Ag at the symmetric [1-210] tilt grain boundary with (20-21) boundary plane in hcp Ru, one solute atom per 0.72 nm²
functional: RPBE
remark: only its sign in r2SCAN was checked against measurements
Rice-Wang change in the work of separation per solute atom (negative if embrittling) (solute left where the cleavage finds it): -1.09 eV

Al-doped Σ11 (113)[1-10] symmetric tilt grain boundary in fcc Au, one solute atom per 0.71 nm²
functional: RPBE
remark: only its sign in r2SCAN was checked against measurements; a lower, rearranged form isn't counted
Rice-Wang change in the work of separation per solute atom (negative if embrittling) (solute left where the cleavage finds it): 0.65 eV

Ti at the coincidence interface of Ir(111) with Ti(0001), one solute atom per 1.02 nm², matched at 16:13 surface cells, rotated by 13.9°, Ti strained by 2.7% and 2.7%
functional: DFT (PBEsol)
remark: the same calculation in r2SCAN missed its lab check; an idealized interface, with no sites tried inside the Ti; the interface's composition is only metastable; the conductor would break within itself first
Rice-Wang change in the work of separation per solute atom (negative if embrittling) (solute on the Ir fracture surface): -0.41 eV

C interstitial segregant at the (112)[1-10] symmetrical tilt grain boundary in CuAl2 (θ phase), one solute atom per 0.83 nm²
functional: DFT (PBEsol)
remark: not checked against measurements; may depend strongly on the coverage; the fracture surfaces are metastable
Rice-Wang change in the work of separation per solute atom (negative if embrittling) (solute at its most stable site on either fracture surface): -0.10 eV

Ar at the Σ3 (112)[1-10] symmetric tilt grain boundary of bcc Mo, one solute atom per 0.73 nm²
functional: RPBE
remark: only its sign in r2SCAN was checked against measurements
Rice-Wang change in the work of separation per solute atom (negative if embrittling) (solute left where the cleavage finds it): -7.01 eV

Cl substituting for Ni at the coincidence interface of Pnma NiSi(010) with two sheets of graphene, one solute atom per 1.13 nm², matched at 4:21 surface cells, rotated by 12.6°, graphene strained by 2.4% and 1%
functional: r2SCAN+rVV10
remark: the same calculation in r2SCAN missed its lab check; an idealized interface, with no sites tried inside the graphene
Rice-Wang change in the work of separation per solute atom (negative if embrittling) (solute on the NiSi fracture surface): -1.04 eV
change in the work of separation per area (solute on the NiSi fracture surface): -0.15 J/m²

interstitial B at the coincidence interface of Si-terminated CoSi2(111) with Ru(0001), one solute atom per 0.86 nm², matched at 7:13 surface cells, rotated by 5.2°, Ru strained by 2% and 2%
functional: DFT (PBEsol)
remark: the same calculation in r2SCAN missed its lab check; an idealized interface, with no sites tried inside the Ru; it's nearly two separate defects in one place; on the faces it's nearly two separate defects; the conductor would break within itself first
Rice-Wang change in the work of separation per solute atom (negative if embrittling) (solute on the CoSi2 fracture surface): 0.39 eV

Cu substituting for Al at the Σ7 (321)[-111] symmetric tilt grain boundary in CsCl-type NiAl, one solute atom per 0.92 nm²
functional: r2SCAN meta-GGA
remark: not checked against measurements
Rice-Wang change in the work of separation per solute atom (negative if embrittling) (solute at its most stable site on either fracture surface): 0.40 eV
change in the work of separation per area (solute at its most stable site on either fracture surface): 0.07 J/m²
free-surface segregation energy from a substitutional site in bulk NiAl (negative if bound) (solute at its most stable site on either fracture surface): 0.03 eV